At the PET-OMat-S (machine-learned potential) level, MgYScPt2 (space group I-4m2) (+0.5% biaxial strain in the (001) plane) shows an energy relative to the unstrained cell of 0.364 meV/atom and a mean in-plane stress, positive in tension of 0.548 GPa.
At the SevenNet-l3i5 (machine-learned potential) level, CaPdAg4 (space group F-43m) (+1% biaxial strain in the (111) plane, other dimensions held) shows an energy relative to the unstrained cell of 1.942 meV/atom and a mean in-plane stress, positive in tension of 1.516 GPa.